Q: What does r2SCAN+rVV10 give for a free-standing cubic (P-43m) HfO₂(111) slab with 5 cation layers (at +3% biaxial strain, bare, held to its symmetry) (remark: not checked against measurements; keeps its phase only while its symmetry is held)?
A: The cation Bader charge averaged over cation layer 1 (layer 1 at the positive polar face) is 2.66 e, the cation Bader charge averaged over cation layer 2 (layer 1 at the positive polar face) is 2.68 e, the cation Bader charge averaged over cation layer 3 (layer 1 at the positive polar face) is 2.68 e, the cation Bader charge averaged over cation layer 4 (layer 1 at the positive polar face) is 2.68 e and the cation Bader charge averaged over cation layer 5 (layer 1 at the positive polar face) is 2.66 e.

Q: What does PW6B95-D3(BJ)//ωB97X-D3(BJ) give for the MoF₅ + SiCl₃F abstraction channel of the gas-phase MoF₆ + SiCl₃ reaction (remark: the same calculation in ωB97M-V missed its lab check on transition metals' reaction enthalpies)?
A: The enthalpy change of the reaction at 298 K is -279.6 kJ/mol.

Task: estimate the optB88-vdW//rev-vdW-DF2 result for P2 on the Si-terminated PtSi(011) surface (axes b < a < c) (remark: the same calculation in rev-vdW-DF2 missed its lab check).
Answer: E_form using PH₃ gas and H₂ gas as references -0.96 eV

Task: estimate the r2SCAN+rVV10 result for TiO₂ in the rutile structure with Al on 1 of the Ti sites and F on 1 of the O sites in 8 formula units (lowest arrangement found, (110) film clamped to the lattice of SnO2, space group P1) (remark: not checked against measurements).
Answer: calculated bandgap energy 2.66 eV

Q: What does optB88-vdW//r2SCAN+rVV10 give for the reaction HfCpCl3 → Hf(C5H5)Cl2* + Cl* (HfCpCl3 = trichloro(cyclopentadienyl)hafnium) on bare Cu(111) surface (0.88 nm² cell) (remark: r2SCAN+rVV10 missed its lab check on barriers)?
A: The transition-state energy relative to the adsorbed state is 0.09 eV and the transition-state energy relative to the separated reactants is -0.64 eV.

Q: What does rev-vdW-DF2 give for surface-bound Rh(c-C(CH₂)CHCHCHCH) on Rh (111) (remark: this method missed its lab check)?
A: The formation energy w.r.t. Rh(s) + CH₄(g) + H₂(g) is 5.69 eV.

Q: What does ωB97M-V/SMD//B3LYP-D4 give for aqueous-phase scission of the germanium–silicon bond in Ge(SiH₃)(OH)₂-SiH₃ (a molecular model for SiGe) by the F⁻ ion (1 further explicit water, etchant at 1 mol/L, an alternative to the lowest path found, associative path) (remark: this method missed its lab check; with so few waters the separated reactants lie too high, so the etchant seems too reactive; ωB97M-V's barriers for Ge and SiGe are far above those from measured etch rates)?
A: The Δ‡G at 25 °C (greatest increase from the reactants or any preceding local minimum) is 100.1 kJ/mol.

Task: estimate the HSE06 result for N-doped amorphous In-Zn-O (one N_O, In:Zn = 1:3) (mean over sites, Fermi level at the conduction band minimum, against ½N2 and ½O2) (remark: a learned potential made the glass; not checked against measurements, and a related check on crystals missed; a single hole may be bound too weakly).
Answer: formation energy in charge state 0 4.70 eV

Q: What does r²SCAN give for an O atom (bonded to 2 In and 1 Zn; 3.59 Å from the defect) at interstitial H (charge +1; as a hydroxyl; nearest metals Zn at 2.3 Å, In at 2.6 Å, In at 2.8 Å, Ga at 2.8 Å and Zn at 3.3 Å) in amorphous indium gallium zinc oxide with an atomic ratio of In:Ga:Zn = 1:1:2 (remark: not checked against measurements; a learned potential made the glass; without the cell's charged background, about 0.2 eV higher per unit of positive charge; with the core hole its sign may differ)?
A: The O 1s binding energy shift in the initial-state approximation, relative to the O mean in the pristine film is -0.30 eV and the initial-state chemical shift of the O 1s XPS binding energy from the same atom's defect-free value is 0.10 eV.

Task: estimate the r²SCAN result for a Ca-site vacancy (VCa) in Ca1 Si2 in R-3m (remark: not checked against measurements; a lower path may exist).
Answer: migration volume along c 37.8 Å³, harmonic TST attempt frequency (Vineyard) for hops along c 25 THz and modulus of the saddle-point imaginary phonon frequency for c-axis migration 5.4 THz

Q: What does detailed balance with unit sticking on rev-vdW-DF2 give for adsorbed SiH₂I₂ on Co/Si-terminated CoSi(100) (remark: this method missed its lab check on binding energies; an adsorbate has partly split; some starts fell apart, so it may be short-lived)?
A: The log10 of the desorption rate constant in s⁻¹ at 200 °C is -9.2, the log10 of the desorption rate constant in s⁻¹ at 300 °C is -4.6 and the log10 of the desorption rate constant in s⁻¹ at 400 °C is -1.5.

Q: What does harmonic transition-state theory on RPBE//rev-vdW-DF2 give for the reaction Ti(CH3CH(CH3)O)2* → Ti(CH3CH(CH3)O)(CH3C(CH3)O)* + H* on Al-terminated Al3Ti(110) (remark: the program warned about an electronic state; the barrier may be too low, as DFT didn't follow the whole path)?
A: The log10 of the reverse rate coefficient in s⁻¹ per surface site at 300 °C, for unit coverages of the reacting species is 11.3.

Q: What does rev-vdW-DF2 on r2SCAN+rVV10 geometries give for the reaction Si-H + CH3OH → Si-OCH3 + H2 of one molecule with one Si-H bond in amorphous SiN:H containing 20 at.% hydrogen (modeled as Si₄₄N₆₂H₂₆) (at the bond with the lowest transition state found) (remark: barely checked against measurements; the glass is a bond-switching model; probably about 0.2 eV too low, to judge by coupled cluster on molecules)?
A: The activation energy relative to the molecule's lowest-energy state next to the bond is 1.53 eV.

Task: estimate the r2SCAN on HSE06 geometries result for Sn on Zn's site in wurtzite ZnO in P63mc (charge +1, spin 1/2, about C3v symmetry, nucleus: Zn with 4 O at 1.95 to 2.04 Å, 3.31 Å from the atom with the most spin, mean of 3 alike) (remark: probably depends on the cell's size).
Answer: ⁶⁷Zn electric quadrupole coupling e²qQ/h 14.7 MHz and spin density integrated over the atom's Voronoi cell 0.009 electrons

Task: estimate the r2SCAN+rVV10 result for the ligand transfer F* + NbCl5 → Cl* + NbFCl4, which hands Cl to a top Al atom (originally bonded to 3 O and 3 F) on fluorinated α-phase Al₂O₃(0001) with 15.3 F per square nanometre (1.37 nm² cell) (remark: a surface atom is also pulled from its site; the product has a lower form).
Answer: new Cl–Al bond length in the product 2.05 angstrom

Task: estimate the ωB97M-V/SMD//B3LYP-D4 with no outer waters result for [Cu(C₂H₄N₄)(OH)(H₂O)₃]+ in water (square pyramidal, doublet, ligand bound by 1 ring N, protonated at ring N; ligand, in any protonation state: 3-amino-1,2,4-triazole).
Answer: energy of the highest occupied molecular orbital -8.947 eV, orbital energy of the possibly diffuse LUMO -0.278 eV, continuum-model energy of solvation -290.0 kJ/mol and dipole moment about the center of mass 4.81 D

Task: estimate the CCSD(T)//ωB97X-D3(BJ) result for the gas-phase ion-pair formation e⁻ + SiMe3(NC4H8) → SiMe3⁻ + NC4H8⁺ (rearranged) + e⁻ (ligand: pyrrolidino) (remark: not checked against measurements).
Answer: thermodynamic threshold energy at 0 K 8.42 eV

Q: What does LAK on r2SCAN geometries give for a Ga atom (bonded to 4 O at 1.83 to 1.86 Å) in low-density amorphous InGaZnO₄ (5.53 g/cm³) (defect-free, quenched sample 5) (remark: such values missed their lab check; a learned potential made the glass)?
A: The ⁷¹Ga QCC (C_Q) is -5.4 MHz.

Task: estimate the r²SCAN result for the H-Ge pair (Hᵢ–Ge(Si)) in α-quartz SiO₂ (charge +1, C1 symmetry, atom: the defect's H, with 1 O as neighbours).
Answer: largest principal self-force constant with all other atoms frozen 36.4 eV/Å², on-site force constant along the intermediate principal axis (all other atoms fixed) 5.56 eV/Å², smallest eigenvalue of the on-site force-constant matrix with all other atoms held fixed 1.59 eV/Å² and harmonic zero-point energy difference (H minus D) 88 meV

Q: What does r2SCAN+rVV10 give for AlN(10-10) (initially clean) + 3.2 HF(ads) per nm² (0.93 nm² cell) (remark: from a provisional projection)?
A: The ⟨ICOHP⟩ of intact Al–N back bonds, before modification, surface Al sites taking up 1 added F is -6.41 eV and the average Al-N back-bond ICOHP after surface modification (unbroken bonds, surface Al with 1 added F) is -5.41 eV.

Task: estimate the HSE06 on r2SCAN geometries result for an O atom (bonded to 3 In and 1 Ga; 2.92 Å from the defect) at an O vacancy holding two H (charge 0; as two H on metals; the missing O was bonded to 1 In and 2 Ga; nearest metals Ga at 1.9 Å, Ga at 2.0 Å, In at 2.2 Å, In at 3.2 Å and Ga at 3.2 Å) in amorphous indium gallium oxide with an atomic In:Ga ratio of 1:1 (remark: such values missed their lab check; a learned potential made the glass).
Answer: C_Q(¹⁷O) 2.96 MHz

Task: estimate the HSE06 result for a Fe interstitial (Feᵢ) in beta-Si₃N₄ (charge +1, spin 3/2, about S6 symmetry, nucleus: Si with 4 N at 1.72 to 1.75 Å, 2.8 Å from the atom with the most spin, mean of 6 alike).
Answer: spin density integrated over the atom's Voronoi cell -0.006 electrons, net p-electron spin within the atom's projector augmented-wave sphere -0.001 electrons and d-orbital spin population in the atom's PAW sphere -0.001 electrons

Task: estimate the r2SCAN+rVV10 result for bcc W(100) under a monolayer of hexagonal BN (161 Å² surface cell) (remark: the bare face reconstructs in this cell).
Answer: mean interatomic distance of bonded W–B pairs linking added atoms and substrate 2.61 angstrom and mean interatomic distance of bonded W–N pairs linking added atoms and substrate 2.34 angstrom

Task: estimate the r2SCAN+rVV10 result for a slab model of the monoclinic Hf₀.₅Zr₀.₅O₂ (001) surface (P21/c, free-standing, 8 cation layers) (Hf and Zr in alternate planes, in-plane lattice relaxed, with areas as cut, bare) (remark: not checked against measurements).
Answer: mean cation–O bond length for 2-coordinate O on the lower-vacuum-level side 2.01 angstrom, mean Bader (AIM) charge per O atom bonded to 2 cations at the face whose vacuum level lies lower -1.26 e, mean cation–O bond length for 3-coordinate O on the lower-vacuum-level side 2.07 angstrom, mean Bader (AIM) charge per O atom bonded to 3 cations at the face whose vacuum level lies lower -1.30 e, mean cation–O bond length for 4-coordinate O on the lower-vacuum-level side 2.23 angstrom and mean Bader (AIM) charge per O atom bonded to 4 cations at the face whose vacuum level lies lower -1.37 e